First-principles data

* a-InGaZnO4 obtained at a quenching rate of 270 K ps⁻¹, O atom (neighbours Zn at 1.97 Å (which has 4 O), In at 2.18 Å (6 O), In at 2.21 Å (5 O), In at 2.27 Å (4 O); 2.56 Å from the defect) at an O vacancy holding one H (charge 0; as H on metal; the missing O was bonded to 2 In and 1 Ga; nearest metals In at 2.0 Å, Zn at 2.2 Å, Zn at 2.6 Å, Zn at 2.7 Å and Ga at 2.9 Å): HSE06 on r2SCAN geometries (remark: not checked against measurements; a learned potential made the glass; it may ionize in a larger cell) isotropic ¹⁷O hyperfine coupling -146 MHz, principal ¹⁷O hyperfine value (smallest in size) -132 MHz, principal ¹⁷O hyperfine value (middle in size) -132 MHz, principal ¹⁷O hyperfine value (largest in size) -175 MHz
* amorphous Ga-Zn-O with Ga:Zn = 5:1, O atom (neighbours Ga at 1.89 Å (which has 5 O), Ga at 1.91 Å (3 O), Ga at 2.03 Å (5 O), Zn at 2.38 Å (5 O); 2.5 Å from the defect) at an O vacancy holding two H (charge +1; as H2; the missing O was bonded to 3 Ga; nearest metals Ga at 1.7 Å, Ga at 2.6 Å, Ga at 2.8 Å, Ga at 2.9 Å and Ga at 3.4 Å): HSE06 on r2SCAN geometries (remark: not checked against measurements; a learned potential made the glass; this form is never the stable one in HSE06) isotropic ¹⁷O hyperfine coupling -65.7 MHz, principal ¹⁷O hyperfine value (smallest in size) -55.3 MHz, principal ¹⁷O hyperfine value (middle in size) -56.1 MHz, principal ¹⁷O hyperfine value (largest in size) -85.6 MHz
* amorphous In-Ga-Zn-O (In:Ga:Zn = 1:4:1), O atom (neighbours Ga at 1.85 Å (which has 5 O), Ga at 2.03 Å (4 O), Zn at 2.04 Å (5 O), In at 2.15 Å (6 O); 2.8 Å from the defect) at an O vacancy (charge +1; the missing O was bonded to 2 Ga; nearest metals Ga at 1.9 Å, Ga at 2.4 Å, Zn at 2.7 Å, Ga at 2.9 Å and Zn at 3.0 Å): LAK on r2SCAN geometries (remark: not checked against measurements; a learned potential made the glass; this form is never the stable one in HSE06) isotropic ¹⁷O hyperfine coupling -78.6 MHz, principal ¹⁷O hyperfine value (smallest in size) -69.4 MHz, principal ¹⁷O hyperfine value (middle in size) -69.5 MHz, principal ¹⁷O hyperfine value (largest in size) -97.0 MHz
* amorphous In-Ga-Zn-O (In:Ga:Zn = 1:2:1), O atom (neighbours Zn at 1.93 Å (which has 4 O), Ga at 1.99 Å (5 O), In at 2.15 Å (5 O), In at 2.21 Å (4 O); 3.57 Å from the defect) at an O vacancy holding one H (charge 0; as H on metal; the missing O was bonded to 1 In and 2 Ga; nearest metals Ga at 1.9 Å, In at 2.6 Å, Ga at 2.7 Å, In at 3.0 Å and In at 3.6 Å): DFT (r2SCAN) (remark: not checked against measurements; a learned potential made the glass; this form is never the stable one in HSE06) isotropic ¹⁷O hyperfine coupling -55.7 MHz, principal ¹⁷O hyperfine value (smallest in size) -45.2 MHz, principal ¹⁷O hyperfine value (middle in size) -45.3 MHz, principal ¹⁷O hyperfine value (largest in size) -76.5 MHz
* amorphous In-Ga-Zn oxide (In:Ga:Zn = 1:3:6), O atom (neighbours Zn at 1.91 Å (which has 3 O), Zn at 1.93 Å (4 O), Zn at 2.00 Å (4 O), Zn at 2.01 Å (3 O); 3.84 Å from the defect) at an O vacancy holding one H (charge 0; as H on metal; the missing O was bonded to 1 Ga and 3 Zn; nearest metals Zn at 1.8 Å, Ga at 1.9 Å, Zn at 2.2 Å, Zn at 2.7 Å and Zn at 3.5 Å): LAK on r2SCAN geometries (remark: not checked against measurements; a learned potential made the glass; it may ionize in a larger cell; this form is never the stable one in HSE06) isotropic ¹⁷O hyperfine coupling -94.0 MHz, principal ¹⁷O hyperfine value (smallest in size) -81.0 MHz, principal ¹⁷O hyperfine value (middle in size) -82.0 MHz, principal ¹⁷O hyperfine value (largest in size) -118 MHz
* amorphous Ga-Zn-O with Ga:Zn = 1:1, O atom (neighbours Ga at 1.80 Å (which has 4 O), Ga at 1.86 Å (4 O), Zn at 2.00 Å (4 O); 2.24 Å from the defect) at an O vacancy (charge +1; the missing O was bonded to 1 Ga and 2 Zn; nearest metals Zn at 1.6 Å, Zn at 2.0 Å, Ga at 2.8 Å, Ga at 3.2 Å and Ga at 3.4 Å): HSE06 on r2SCAN geometries (remark: not checked against measurements; a learned potential made the glass; this form is never the stable one in HSE06) isotropic ¹⁷O hyperfine coupling -52.7 MHz, principal ¹⁷O hyperfine value (smallest in size) -46.1 MHz, principal ¹⁷O hyperfine value (middle in size) -46.1 MHz, principal ¹⁷O hyperfine value (largest in size) -65.9 MHz
* amorphous In-Ga-O with In:Ga = 2:1, O atom (neighbours Ga at 1.93 Å (which has 5 O), In at 2.27 Å (5 O), In at 2.28 Å (7 O), In at 2.34 Å (6 O); H at 1.87 Å; 1.87 Å from the defect) at interstitial H (charge 0; as H on metal; nearest metals In at 2.1 Å, Ga at 2.7 Å, In at 2.8 Å, In at 3.2 Å and Ga at 3.2 Å): DFT (r2SCAN) (remark: a learned potential made the glass; the structure isn't a minimum in HSE06; this form is never the stable one in HSE06) isotropic ¹⁷O hyperfine coupling -102 MHz, principal ¹⁷O hyperfine value (smallest in size) -61.0 MHz, principal ¹⁷O hyperfine value (middle in size) -62.0 MHz, principal ¹⁷O hyperfine value (largest in size) -184 MHz
* amorphous In-Zn oxide (In:Zn = 1:2), O atom (neighbours Zn at 1.91 Å (which has 4 O), Zn at 2.00 Å (4 O), In at 2.21 Å (6 O), In at 2.48 Å (7 O); 2.75 Å from the defect) with the most spin in its sphere at interstitial H (charge 0; as H on metal; nearest metals Zn at 1.7 Å, Zn at 1.8 Å, Zn at 2.9 Å, In at 3.1 Å and Zn at 3.2 Å): DFT (r2SCAN) (remark: a learned potential made the glass; this form is never the stable one in HSE06) isotropic ¹⁷O hyperfine coupling -32.6 MHz, principal ¹⁷O hyperfine value (smallest in size) -2.2 MHz, principal ¹⁷O hyperfine value (middle in size) -2.7 MHz, principal ¹⁷O hyperfine value (largest in size) -92.9 MHz
* amorphous In-Ga-Zn-O (In:Ga:Zn = 3:2:1), O atom (neighbours Ga at 1.82 Å (which has 3 O), In at 2.12 Å (5 O), In at 2.24 Å (6 O); 2.9 Å from the defect) at an O vacancy (charge +1; the missing O was bonded to 1 In and 2 Ga; nearest metals Ga at 1.8 Å, Ga at 2.1 Å, In at 2.6 Å, Ga at 3.3 Å and Zn at 3.6 Å): HSE06 on r2SCAN geometries (remark: not checked against measurements; a learned potential made the glass; it may ionize in a larger cell; this form is never the stable one in HSE06) isotropic ¹⁷O hyperfine coupling -57.9 MHz, principal ¹⁷O hyperfine value (smallest in size) -45.6 MHz, principal ¹⁷O hyperfine value (middle in size) -46.8 MHz, principal ¹⁷O hyperfine value (largest in size) -81.2 MHz
* non-crystalline Ga2O3, O atom (neighbours Ga at 1.86 Å (which has 3 O), Ga at 1.93 Å (5 O), Ga at 1.95 Å (6 O); 2.8 Å from the defect) at an O vacancy holding one H (charge 0; as H on metal; the missing O was bonded to 3 Ga; nearest metals Ga at 1.7 Å, Ga at 1.8 Å, Ga at 1.9 Å, Ga at 3.3 Å and Ga at 3.3 Å): DFT (r2SCAN) (remark: not checked against measurements; a learned potential made the glass; this form is never the stable one in HSE06) isotropic ¹⁷O hyperfine coupling -70.0 MHz, principal ¹⁷O hyperfine value (smallest in size) -55.0 MHz, principal ¹⁷O hyperfine value (middle in size) -55.0 MHz, principal ¹⁷O hyperfine value (largest in size) -99.0 MHz
* amorphous Ga-Zn-O with Ga:Zn = 1:5, O atom (neighbours Ga at 1.98 Å (which has 5 O), Zn at 1.99 Å (4 O), Zn at 2.03 Å (5 O), Zn at 2.04 Å (5 O); 2.45 Å from the defect) at interstitial H (charge 0; as H on metal; nearest metals Zn at 1.7 Å, Zn at 1.8 Å, Zn at 3.0 Å, Zn at 3.1 Å and Zn at 3.3 Å): HSE06 on r2SCAN geometries (remark: a learned potential made the glass; this form is never the stable one in HSE06) isotropic ¹⁷O hyperfine coupling -27.1 MHz, principal ¹⁷O hyperfine value (smallest in size) -6.6 MHz, principal ¹⁷O hyperfine value (middle in size) -6.8 MHz, principal ¹⁷O hyperfine value (largest in size) -68.0 MHz
* amorphous In-Ga-Zn oxide (In:Ga:Zn = 1:1:2), O atom (neighbours Ga at 1.85 Å (which has 4 O), Zn at 1.90 Å (4 O), Zn at 1.93 Å (3 O); 2.53 Å from the defect) with the most spin in its sphere at an O vacancy holding two H (charge +1; as two H on metals; the missing O was bonded to 1 In and 3 Zn; nearest metals Zn at 1.8 Å, Zn at 2.1 Å, In at 2.1 Å, Zn at 2.6 Å and Zn at 3.5 Å): DFT (r2SCAN) (remark: a learned potential made the glass; this form is never the stable one in HSE06) isotropic ¹⁷O hyperfine coupling -30.8 MHz, principal ¹⁷O hyperfine value (smallest in size) -10.2 MHz, principal ¹⁷O hyperfine value (middle in size) -10.4 MHz, principal ¹⁷O hyperfine value (largest in size) -71.7 MHz
* amorphous Ga-Zn-O with Ga:Zn = 1:2, O atom (neighbours Ga at 1.79 Å (which has 3 O), Zn at 1.94 Å (4 O), Zn at 1.97 Å (4 O); 2.81 Å from the defect) at an O vacancy (charge +1; the missing O was bonded to 1 Ga and 3 Zn; nearest metals Ga at 1.6 Å, Zn at 2.0 Å, Zn at 2.2 Å, Zn at 2.3 Å and Zn at 3.2 Å): LAK on r2SCAN geometries (remark: not checked against measurements; a learned potential made the glass; this form is never the stable one in HSE06) isotropic ¹⁷O hyperfine coupling -39.5 MHz, principal ¹⁷O hyperfine value (smallest in size) -24.4 MHz, principal ¹⁷O hyperfine value (middle in size) -24.9 MHz, principal ¹⁷O hyperfine value (largest in size) -69.3 MHz
* amorphous In-Ga-Zn oxide (In:Ga:Zn = 5:1:3), O atom (neighbours In at 2.12 Å (which has 5 O), In at 2.13 Å (5 O), In at 2.28 Å (5 O), In at 2.45 Å (5 O); 2.85 Å from the defect) at an O vacancy (charge +1; the missing O was bonded to 2 In, 1 Ga and 1 Zn; nearest metals In at 2.1 Å, Zn at 2.3 Å, In at 2.6 Å, In at 3.2 Å and Ga at 3.2 Å): LAK on r2SCAN geometries (remark: not checked against measurements; a learned potential made the glass; it may ionize in a larger cell; this form is never the stable one in HSE06) isotropic ¹⁷O hyperfine coupling -63.9 MHz, principal ¹⁷O hyperfine value (smallest in size) -57.2 MHz, principal ¹⁷O hyperfine value (middle in size) -57.3 MHz, principal ¹⁷O hyperfine value (largest in size) -77.1 MHz
* amorphous In-Ga-O with In:Ga = 1:5, O atom (neighbours Ga at 1.83 Å (which has 4 O), Ga at 1.90 Å (5 O), Ga at 1.94 Å (5 O); H at 2.26 Å; 2.26 Å from the defect) at interstitial H (charge 0; as H on metal; nearest metals Ga at 2.1 Å, Ga at 2.1 Å, Ga at 2.6 Å, Ga at 3.0 Å and Ga at 3.1 Å): HSE06 on r2SCAN geometries (remark: a learned potential made the glass; this form is never the stable one in HSE06) isotropic ¹⁷O hyperfine coupling -26.4 MHz, principal ¹⁷O hyperfine value (smallest in size) -13.2 MHz, principal ¹⁷O hyperfine value (middle in size) -13.9 MHz, principal ¹⁷O hyperfine value (largest in size) -52.1 MHz
* amorphous In-Ga-Zn-O (In:Ga:Zn = 1:1:4), O atom (neighbours Zn at 1.90 Å (which has 3 O), Zn at 1.95 Å (4 O), In at 2.14 Å (6 O); 2.79 Å from the defect) at an O vacancy (charge +1; the missing O was bonded to 1 In and 3 Zn; nearest metals Zn at 1.7 Å, Zn at 1.7 Å, Zn at 1.9 Å, In at 2.4 Å and Ga at 3.6 Å): HSE06 on r2SCAN geometries (remark: not checked against measurements; a learned potential made the glass; this form is never the stable one in HSE06) isotropic ¹⁷O hyperfine coupling -66.9 MHz, principal ¹⁷O hyperfine value (smallest in size) -52.3 MHz, principal ¹⁷O hyperfine value (middle in size) -52.7 MHz, principal ¹⁷O hyperfine value (largest in size) -95.7 MHz